crystal; space group; system; functional; remark; formation energy [eV]
CsAgSiAs2; C2/m, No. 12; point defect V_As^×, 30-atom supercell, elemental reference states; DFT (LDA); doubtful: it includes the strain energy of another functional's geometry; 2.04
Ti8AlC4; I4/m; neutral Ti vacancy (site 1 of 2), 26-atom cell, from the pure elements; hybrid DFT (HSE06); doubtful: it includes the strain energy of another functional's geometry; 4.86
RhZnSb; F-43m, No. 216; point defect V_Zn^×, 24-atom supercell, elemental reference states; hybrid DFT (HSE06); doubtful: it includes the strain energy of another functional's geometry; 1.25
PtPdSi; Cm; neutral Pt vacancy (4-fold site), 27-atom cell, from the pure elements; SevenNet-0 (machine-learned potential); doubtful: it relaxed to a cell whose proportions differ from the given one's by over 8%; 1.16